Simulation summary

- amorphous InGaZnO4 (a-InGaZnO4), In atom (neighbours O at 2.13, 2.13, 2.18, 2.20, 2.23 and 2.37 Å; nearest metal Ga at 2.99 Å; 4.37 Å from the defect) at interstitial H (charge 0; as H on metal; nearest metals Zn at 1.7 Å, In at 2.2 Å, Ga at 2.7 Å, Ga at 3.1 Å and Ga at 3.2 Å): HSE06 on r2SCAN geometries (remark: a learned potential made the glass; the structure isn't a minimum in HSE06; this form is never the stable one in HSE06) Ns↑ − Ns↓ in the atom's PAW sphere -0.001 electrons, p component of the local spin magnetization in the PAW sphere 0.000 electrons, d-projected spin population within the atomic PAW sphere 0.000 electrons
- amorphous phase of In-Ga-Zn-O with 2:1:1 cation stoichiometry, In atom (neighbours O at 2.01, 2.07, 2.07 and 2.25 Å; nearest metal Zn at 3.16 Å; 2.31 Å from the defect) at an O vacancy (charge +1; the missing O was bonded to 1 In, 1 Ga and 1 Zn; nearest metals Ga at 1.6 Å, In at 2.3 Å, Zn at 2.6 Å, Ga at 3.4 Å and Zn at 3.5 Å): r2SCAN (remark: a learned potential made the glass; this form is never the stable one in HSE06) Ns↑ − Ns↓ in the atom's PAW sphere 0.008 electrons, p component of the local spin magnetization in the PAW sphere 0.018 electrons, d-projected spin population within the atomic PAW sphere 0.011 electrons
- amorphous phase of In-Ga-Zn-O with 1:1:2 cation stoichiometry, In atom (neighbours O at 2.06, 2.14, 2.16, 2.21 and 2.26 Å; nearest metal Zn at 3.03 Å; 2.11 Å from the defect) at an O vacancy (charge +1; the missing O was bonded to 1 In, 1 Ga and 2 Zn; nearest metals Zn at 1.8 Å, Zn at 2.1 Å, In at 2.1 Å, Ga at 2.4 Å and Zn at 3.5 Å): LAK on r2SCAN geometries (remark: a learned potential made the glass; it may ionize in a larger cell; this form is never the stable one in HSE06) Ns↑ − Ns↓ in the atom's PAW sphere 0.006 electrons, p component of the local spin magnetization in the PAW sphere 0.003 electrons, d-projected spin population within the atomic PAW sphere 0.002 electrons
- amorphous phase of In-Ga-Zn-O with 5:1:6 cation stoichiometry, In atom (neighbours O at 2.09, 2.12 and 2.13 Å; nearest metal Zn at 2.94 Å; 2.29 Å from the defect) with the most spin in its sphere at an O vacancy holding one H (charge 0; as H on metal; the missing O was bonded to 2 In and 2 Zn; nearest metals Zn at 1.9 Å, Zn at 2.1 Å, In at 2.1 Å, In at 2.3 Å and In at 3.7 Å): HSE06 on r2SCAN geometries (remark: a learned potential made the glass; this form is never the stable one in HSE06) Ns↑ − Ns↓ in the atom's PAW sphere 0.071 electrons, p component of the local spin magnetization in the PAW sphere 0.058 electrons, d-projected spin population within the atomic PAW sphere 0.006 electrons
- amorphous phase of In-Ga-Zn-O with 1:1:4 cation stoichiometry, Ga atom (neighbours O at 1.84, 1.84 and 1.89 Å; nearest metal Zn at 2.91 Å; 1.83 Å from the defect) with the most spin in its sphere at an O vacancy (charge +1; the missing O was bonded to 2 Ga and 2 Zn; nearest metals Ga at 1.8 Å, Ga at 1.9 Å, Zn at 2.5 Å, Zn at 2.7 Å and Zn at 3.3 Å): LAK on r2SCAN geometries (remark: a learned potential made the glass; it may ionize in a larger cell; this form is never the stable one in HSE06) Ns↑ − Ns↓ in the atom's PAW sphere 0.107 electrons, p component of the local spin magnetization in the PAW sphere 0.089 electrons, d-projected spin population within the atomic PAW sphere 0.005 electrons
- amorphous In-Ga-Zn oxide (In:Ga:Zn = 1:3:2), O atom (neighbours Ga at 1.84 Å (which has 4 O), Ga at 1.87 Å (3 O), Zn at 2.00 Å (4 O); 2.95 Å from the defect) at an O vacancy (charge +1; the missing O was bonded to 2 Ga and 2 Zn; nearest metals Zn at 1.4 Å, Ga at 1.8 Å, Zn at 2.3 Å, Ga at 2.3 Å and Ga at 3.4 Å): HSE06 on r2SCAN geometries (remark: a learned potential made the glass; this form is never the stable one in HSE06) Ns↑ − Ns↓ in the atom's PAW sphere 0.006 electrons, p component of the local spin magnetization in the PAW sphere 0.050 electrons
- amorphous In-Ga oxide (In:Ga = 1:2), O atom (neighbours Ga at 1.91 Å (which has 4 O), Ga at 1.91 Å (4 O), Ga at 1.94 Å (5 O); 2.4 Å from the defect) at an O vacancy holding two H (charge +1; as two H on metals; the missing O was bonded to 1 In and 2 Ga; nearest metals Ga at 1.8 Å, In at 2.4 Å, In at 3.1 Å, Ga at 3.3 Å and Ga at 3.4 Å): r2SCAN (remark: a learned potential made the glass; this form is never the stable one in HSE06) Ns↑ − Ns↓ in the atom's PAW sphere 0.003 electrons, p component of the local spin magnetization in the PAW sphere 0.031 electrons
- amorphous oxide of In and Zn in the atomic ratio 1:2, O atom (neighbours Zn at 1.96 Å (which has 4 O), In at 2.13 Å (5 O), Zn at 2.18 Å (5 O), In at 2.20 Å (5 O); 2.79 Å from the defect) at an O vacancy (charge +1; the missing O was bonded to 3 In and 2 Zn; nearest metals Zn at 1.8 Å, In at 2.2 Å, In at 2.4 Å, Zn at 2.5 Å and In at 2.7 Å): LAK on r2SCAN geometries (remark: a learned potential made the glass; it may ionize in a larger cell; this form is never the stable one in HSE06) Ns↑ − Ns↓ in the atom's PAW sphere 0.005 electrons, p component of the local spin magnetization in the PAW sphere 0.036 electrons